We ran AM05 on C15 Pt2Ca (space group Fd-3m, No. 227) and found that its V/N is 18.3 Å^3/atom. We ran SevenNet-l3i5 (machine-learned potential) on VTaO4 (space group P-4m2) and found that its V/N is 10.2 Å^3/atom. When Sr2TiNbO6 (space group P4/mmm) (-2% biaxial strain in the (001) plane) is calculated with PET-OMat-S (machine-learned potential), the V/N is 12.7 Å^3/atom. We ran GGA-PBE on orthorhombic Sn4CuAg11 (space group Pmm2, No. 25) (-2.4% biaxial strain in the (001) plane) and found that its V/N is 18.7 Å^3/atom.